Computed values

[HSE06 hybrid DFT] monoclinic ordered InSe₀.₁₂₅S₀.₈₇₅ (space group Pm, monoclinic), chlorine substituting for sulfur (site 4 of 7), 1 in every 14 substituted: energy of substitution = 0.8 eV